We ran r2SCAN+rVV10 on Mg4In3Bi4 (Immm) and found that its plasma frequency is 3.44 eV, its rms Fermi velocity is 6.35 ×10⁵ m/s, its resistivity times mean free path is 28.6 ×10⁻¹⁶ Ω m², its lowest plasma frequency is 2.83 eV, its highest plasma frequency is 3.80 eV and its resistivity times mean free path along best axis is 21.5 ×10⁻¹⁶ Ω m².
When BaLuSi4N7 (P63mc, hexagonal) is calculated with r2SCAN meta-GGA, the electrons per atom (filled shells, Si 3p) is 1.1, the band centre from the valence band top (filled shells, Si 3p) is -4.92 eV, the electrons per atom (filled shells, N 2p) is 4.5 and the band centre from the valence band top (filled shells, N 2p) is -3.27 eV.
We ran r2SCAN meta-GGA on Sr2ScOsO6 double perovskite and found that its electrons per atom (filled shells, Sc 3d) is 1.3, its band centre from the valence band top (filled shells, Sc 3d) is -4.24 eV, its electrons per atom (filled shells, Os 5d) is 5.2, its band centre from the valence band top (filled shells, Os 5d) is -4.75 eV, its electrons per atom (filled shells, O 2p) is 5.1 and its band centre from the valence band top (filled shells, O 2p) is -3.77 eV.
When PtTe2F (C2/m, monoclinic) is calculated with r2SCAN+rVV10 shifted to the HSE06 gap, the refractive index at 589 nm (at 32° from a) is 3.65, the refractive index at 589 nm (at 45° from c) is 4.55 and the refractive index at 589 nm (along b) is 5.21.
We ran r2SCAN+rVV10 on fluorite-type SrCl2 and found that its bulk modulus is 40 GPa. In the lab, it shows a bulk modulus of 33.5 GPa (fluorite, 300 K, adiabatic, from single-crystal constants, pulse ultrasonic elastic constants).
When ScTiCu4ZnAl (P4/mmm, tetragonal) is calculated with r2SCAN meta-GGA, the plasma frequency is 4.28 eV, the rms Fermi velocity is 4.82 ×10⁵ m/s, the resistivity times mean free path is 14.1 ×10⁻¹⁶ Ω m², the lowest plasma frequency is 4.28 eV, the highest plasma frequency is 4.29 eV and the resistivity times mean free path along best axis is 13.2 ×10⁻¹⁶ Ω m².
We ran r2SCAN+U on CuInF5 (C2/c, monoclinic) and found that its nearest neighbours (Cu–F) is 1.89 Å and its nearest neighbours (In–F) is 2.05 Å.
We ran r2SCAN meta-GGA on CaPt2Si4 (Pnma, orthorhombic) and found that its nearest neighbours (Pt–Si) is 2.44 Å and its nearest neighbours (Ca–Si) is 2.90 Å.
We ran r2SCAN meta-GGA on Ac3InGa5O14 (P321) and found that its energy of formation is -2.54 eV per atom.
We ran r2SCAN meta-GGA on Ti12In3Ga (P4/mmm, tetragonal) and found that its volume is 18.2 Å³ per atom.
We ran r2SCAN shifted to the HSE06 gap on Ta2FeNiSn2 (I-42d, tetragonal) and found that its calculated onset above band gap is 0.82 eV, its onset of direct absorption at 10 per μm is 1.85 eV, its direct absorption at 589 nm is 47 per μm and its efficiency of an ideal solar cell 0.5 μm thick by direct absorption is 12.0 %.
We ran r2SCAN meta-GGA on Li3TcH6 (Pnnm, orthorhombic) and found that its reflectance (450 nm) is 19 %, its reflectance (550 nm) is 24 %, its reflectance (633 nm) is 31 % and its reflectance (650 nm) is 33 %.